amorphous ternary oxide containing indium and zinc in a mole ratio of 1 to 2, Zn atom (bonded to 4 O; to 5 O without the defect; 3.25 Å from the defect) at interstitial H (charge -1; as a hydroxyl; nearest metals Zn at 2.7 Å, In at 2.7 Å, Zn at 2.8 Å, Zn at 3.1 Å and Zn at 3.1 Å)
functional: LAK on r²SCAN geometries
remark: such values missed their lab check; a learned potential made the glass; it may ionize in a larger cell; metals trap two of the electrons, and in HSE06 such forms are almost never as stable as charge +1; includes a lasting rearrangement of the glass
nuclear quadrupole coupling constant C_Q of ⁶⁷Zn: 35.0 MHz

amorphous Ga-Zn oxide (Ga:Zn = 1:2), Zn atom (bonded to 5 O; 4.00 Å from the defect) at an O vacancy (charge 0; the missing O was bonded to 1 Ga and 2 Zn; nearest metals Zn at 1.3 Å, Ga at 1.6 Å, Zn at 2.2 Å, Zn at 3.4 Å and Ga at 3.4 Å)
functional: HSE06 on r²SCAN geometries
remark: such values missed their lab check; a learned potential made the glass
nuclear quadrupole coupling constant C_Q of ⁶⁷Zn: -20.3 MHz